DFT results

* clean (100) face of TiN versus amorphous Si3N4 carrying 4.3 NH2 and 4.3 NH groups per square nanometer, initial uptake of tricarbonyl(trimethylenemethane)ruthenium after the inhibitor ethanol (100 Pa; a full layer wherever it stays), precursor at 10 Pa: transition-state theory on r²SCAN+rVV10 (no better than guessing on published processes) (remark: this method missed its lab check on sticking probabilities; first steps on ideal surfaces, not a film's selectivity; one patch of a glass that a learned potential made; the limits are for a further step that takes 1 s or no time; the slab has a lower form; this approach missed its lab check on selectivity; uptake on Si3N4 is rough; uptake on TiN(100) may be too low) lower-bound log₁₀ uptake-rate ratio, TiN(100)/Si3N4, at 150 °C -20.4, lower-bound log₁₀ uptake-rate ratio, TiN(100)/Si3N4, at 250 °C -17.3, lower-bound log₁₀ uptake-rate ratio, TiN(100)/Si3N4, at 350 °C -16.4, upper limit of the common logarithm of the ratio of the uptake rate on the (100) surface of TiN to that on Si3N4 at 150 °C -16.3, upper limit of the common logarithm of the ratio of the uptake rate on the (100) surface of TiN to that on Si3N4 at 250 °C -12.2, upper limit of the common logarithm of the ratio of the uptake rate on the (100) surface of TiN to that on Si3N4 at 350 °C -10.2